Simulation summary

## antiperovskite Na₃OCl, neutral missing oxygen atom, supercell size: 35 atoms, reference: pure elements
DFT (LDA) results
remark: doubtful: it includes the strain energy of another functional's geometry
formation energy: 5.16 eV

## Zr₄ZnGeC₂ (space group #187), neutral missing carbon atom, 32-atom host supercell
DFT-PBEsol results
density of states within about 0.4 eV of the Fermi level: 0.557 states/eV per atom